DFT results

Within HISS, a Si dangling bond (backed by three Si, a centre of the Pb family) near the interface of SiO2 on a Si(001) substrate (model #2) (1.2 Å into the Si from interface 2, total charge 0, reaction: Si• + H2 → Si-H + H) (remark: one path at one site in one model; the released atom ends up bonded, not free; the same calculation in HSE06 missed its lab check) is found to have an E_IS − E(DB⁰) − E(H2, gas) of 0.31 eV, a relative energy of the transition state (zero: separated neutral dangling bond and H2 gas molecule) of 0.94 eV, a relative energy of the final state (zero: separated neutral dangling bond and H2 gas molecule) of 0.18 eV and a ΔE_rxn (separated reactants → separated products) of 1.07 eV. a Ge dangling bond (backed by three Ge) near the interface of GeO2 on Ge(001) (1.5 Å into the Ge from interface 2, total charge 0, reaction: Ge• + H2 → Ge-H + H) was studied in HSE06 (remark: one path at one site in one model; the released atom ends up bonded, not free; the reactants have a lower arrangement; not checked against measurements), where its E_IS − E(DB⁰) − E(H2, gas) equals 0.32 eV. Within HSE06, a dangling bond on a Ge atom back-bonded to two Ge and one Si, near the interface between SiO2 and unstrained Si0.25Ge0.75(001) (0.5 Å into the Si0.25Ge0.75 from interface 2, total charge 0, reaction: Ge• + H2 → Ge-H + H) (remark: one path at one site in one model; the released atom ends up bonded, not free; the reactants have a lower arrangement; this method missed its lab check) is found to have an E_IS − E(DB⁰) − E(H2, gas) of 0.70 eV. a dangling bond of N3≡Si• type near the Si3N4 interface with both polar faces of Al0.25Ga0.75N (5.1 Å into the amorphous Si3N4 from interface 2, the N face, (000-1), of Al0.25Ga0.75N against Si3N4, total charge 0, reaction: Si• + H2 → Si-H + H) was studied in HSE06 (remark: one path at one site in one model; not checked against measurements), where its E_IS − E(DB⁰) − E(H2, gas) equals 0.41 eV, its relative energy of the transition state (zero: separated neutral dangling bond and H2 gas molecule) equals 0.86 eV, its relative energy of the final state (zero: separated neutral dangling bond and H2 gas molecule) equals 0.72 eV and its ΔE_rxn (separated reactants → separated products) equals 0.53 eV.